Calculations on NaLiAl3SbTe4 (Pm, No. 6) with r²SCAN+rVV10 yield a bulk modulus of 33 GPa.
With r2SCAN, we obtain for HgZnGa3As3Se2 (Cm) a bulk modulus of 65 GPa.
With r2SCAN, we obtain for the lithium hafnium oxide Li8HfO6 (P63cm, No. 185) a bulk modulus of 75 GPa.
With r²SCAN+rVV10, we obtain for Cs3Ga7Ge6As4 (F-43m) a bulk modulus of 56 GPa.